* TaV2MoO6 in R3: r2SCAN+U mean electron mass 3.40 m_e
* CaLa2ZrO6 in R3: r2SCAN + SOC r2SCAN gap with the coupling 4.95 eV
* FePtCu in P21/m: r²SCAN elastic constant (C11) 299 GPa, elastic constant (C12) 130 GPa, elastic constant (C13) 171 GPa, elastic constant (C22) 300 GPa, elastic constant (C23) 104 GPa, elastic constant (C33) 286 GPa
* MnCl2·4H2O in P21/c: r2SCAN+U+rVV10 mean spins with what they induce (Mn) 5 μB
* SrRu2O8 in R-3: r²SCAN elastic constant (C11) 53.3 GPa, elastic constant (C12) 11.3 GPa, elastic constant (C13) 2.8 GPa, elastic constant (C33) 79.2 GPa, elastic constant (C44) 5.7 GPa, elastic constant (C14) 3.1 GPa
* Sc3Au2Ga in P4/mmm: r²SCAN plasma frequency 4.18 eV, rms Fermi velocity 4.82 ×10⁵ m/s, resistivity times mean free path 14.2 ×10⁻¹⁶ Ω m², lowest plasma frequency 3.55 eV, highest plasma frequency 4.47 eV, resistivity times mean free path along best axis 13.4 ×10⁻¹⁶ Ω m²
* AuInTe2 in I-42m: r2SCAN+rVV10 gap slope with pressure 23.5 meV/GPa, theoretical gap slope with log volume -0.52 eV, theoretical least direct gap slope with log volume -0.44 eV, hydrostatic bulk modulus 22.2 GPa
* BaSrB2O5 in P21/c: r²SCAN energy above hull 0.0 meV/atom, cohesive energy 6.39 eV/atom, density 4.09 g/cm³